Crystal	Space group	System	Functional	Remark	Result
hydroxylated monoclinic HfO2(-111), with 2.3 terminal OH and 2.3 bridging OH per nm²	-	band of the bend of OH bonded to Hf (one mode per cell) at the reacting site before the step O-H* + TiCl4 → O-TiCl3* + HCl, 1.3 nm² cell	DFT-PBEsol	such values missed their lab check in r2SCAN+rVV10	harm. freq. 689 cm-1
gaseous RhO2	-	10 Pa in N2 carrier gas at 100 Pa	unimolecular rate theory on CCSD(T)//PBE0-D3(BJ)	the same calculation in ωB97M-V missed its lab check on main-group rates; a large T1 diagnostic; the program warned about an electronic state	log10 k_uni (k_uni in s⁻¹, summed over all one-step decomposition channels) at 100 °C -45.7; log10 k_uni (k_uni in s⁻¹, summed over all one-step decomposition channels) at 200 °C -34.1; log10 k_uni (k_uni in s⁻¹, summed over all one-step decomposition channels) at 300 °C -26.5; log10 k_uni (k_uni in s⁻¹, summed over all one-step decomposition channels) at 400 °C -21.2
dissociation of adsorbed Co(CH2CHCH) into Co* and CH2CHCH* on Co/Si-terminated CoSi2(110)	-	-	r2SCAN+rVV10//rev-vdW-DF2	this method puts whole depositions too far uphill	reaction energy for separately adsorbed reactants and products -0.85 eV
Rh	Fm-3m	Ti-O pair (Ti on Rh's site and interstitial O), 108-site supercell, 1.87 Å apart, sharing no host neighbours, O beside 3 Rh	PBEsol on rescaled r2SCAN geometries	not checked against measurements; the interaction reaches far, so further shells and periodic images may matter	E_bind (> 0 attractive, < 0 repulsive) 0.848 eV
CoSi	P213, No. 198	freestanding 1.86 nm thick membrane with (110) surface orientation, made, 36-atomic-layer slab, Si-terminated on both sides, each cut 0.58 Å above the next Co/Si layer	RPBE on rescaled r2SCAN geometries	functionals differ widely on its moments	maximum atomic magnetic moment 0.48 μ_B; lowest site magnetic moment (largest moment taken as positive) -0.01 μ_B; sum of local magnetic moments per 48-atom cell 2.46 μ_B
H-covered Si(100)-p(2×1) with all dimers doubly occupied (one H per dimer Si)	-	Cl atom (in Cl2Sb; bonded to Sb; one of 2 alike) of the adsorbed product of the step Si-H* + SbCl3 → Si-SbCl2* + HCl, 0.85 nm⁻² coverage	r2SCAN on r2SCAN+rVV10 geometries	the product may have lower forms	ground-state Bader charge of Cl -0.56 e
the second transition state in the aqueous oxidation of the Si-As bond of SiF3-AsH2 (a cluster model of arsenic-doped silicon) by peracetic acid	-	3 further explicit waters, etchant at 1 mol/L, multistep oxidation; at this point: As-O forms, Si-As breaks, O-O breaks and H transfer	ωB97M-V/SMD//B3LYP-D4	-	Wiberg bond index of the Si–As bond to the leaving group 0.72; IAO-derived charge of the silicon center 1.77 e; IAO partial charge of the leaving arsenic atom -0.06 e
polar orthorhombic (Pca21) HfO2 with Y on 6.25% of the cation sites and P on 6.25% of the cation sites	-	0 GPa, one Hf28Y2P2O64 quasirandom supercell, lowest of the unconstrained ferroelectric switching paths found, 32 formula units	DFT (LDA)	not checked against measurements; the path passes a structure below both polar states	polarisation switching barrier 10.2 meV per formula unit
gaseous Co(EtCp)2	-	-	r2SCAN-D4//ωB97X-D3(BJ)	-	energy of the quartet relative to the doublet 60.4 kJ/mol
wurtzite ZnS with 50% Cd on the cation sublattice	-	zero stress, one Zn24Cd24S48 special quasirandom structure (SQS)	DFT-r2SCAN	not checked against measurements	static dielectric tensor component ε_11 = ε_22 at constant strain (3 ∥ c) 8.69; static relative permittivity ε_r along c at constant strain 9.23; optical dielectric constant normal to the c-axis 5.40; ε_∞,∥ 5.50
intermediate 1 in the scission of the Al-N bond of AlN (cluster model Al(OH)F(H2O)-NHAl(OH)2(H2O)) by the HF2⁻ anion in an aqueous medium	-	3 further explicit waters, etchant at 1 mol/L, a path on which the metal first binds the new group; at this point: with the bond whole and a new group other than water on the metal	B3LYP-D4/C-PCM	-	length of the Al–N bond to the leaving group 1.993 Å
interstitial Au in a-SiN:H with 20 at.% H	-	q = -1, midgap Fermi level, mean over the most stable site in each supercell	PBEsol on r2SCAN geometries	not checked against measurements; the glass is a bond-switching model	formation energy in the Au-rich limit (bulk Au reference) 1.41 eV; incorporation energy relative to an isolated Au atom -2.33 eV
SiO2 on the polar faces of 4H-SiC	-	C atom (bonded to 3 Si at 1.85 to 1.86 Å and 1 Sb at 2.16 Å; bonded to the added Sb; 1.4 Å into the 4H-SiC from the interface at the Si face (0001) of 4H-SiC) at a Si dangling bond (backed by three C) with Sb in place of the Si (charge 0; 0.3 Å into the 4H-SiC from the interface at the Si face (0001) of 4H-SiC) in a stack	PBEsol ΔSCF on HSE06 geometries	atoms' shifts narrowly missed their lab check; one small model of the interface	C 1s core-level shift relative to the mean binding energy inside defect-free 4H-SiC -0.16 eV; C 1s ΔBE (initial-state part, ref. mean BE inside 4H-SiC without the defect) -0.12 eV; core-hole screening component of the carbon 1s XPS shift from the mean peak position inside the 4H-SiC without the defect -0.04 eV
zincblende BN	-	interstitial iron atom, lowest-energy state along the hop path	DFT-r2SCAN	a rival form or path lies close; not checked against measurements	relaxation volume in charge state 0 16.6 Å^3
water attack on cluster-modeled In2O3 (InCl2(H2O)-OIn(OH)2(H2O)) with In-O bond rupture in aqueous solution	-	microsolvated by 3 additional waters, hydrolysis in pure water	r2SCAN-D4/SMD//B3LYP-D4	this method missed its lab check; the metal has fewer neighbors than in many solids, so may react far more easily than its film; the metal may hold too few waters; ωB97M-V's barriers on metals are below measured ones; forms with a further bridge, which can be much lower, were left out	Gibbs free energy barrier at 25 °C (largest rise from the reactants or any preceding minimum) 35.9 kJ/mol; log10(k_Eyring/s⁻¹) per bond at 25 °C in pure water 6.5
clean GaAs(110)	-	etch step (*As)2(*AsBr)GaBr → the surface without it + GaBr(g) (GaBr leaving; once the site has reacted with 1 Br2), 1.35 nm² supercell	r2SCAN+rVV10	-	Δμ per cell along the outward normal (final minus initial surface, any gaseous product removed) 0.23 e Å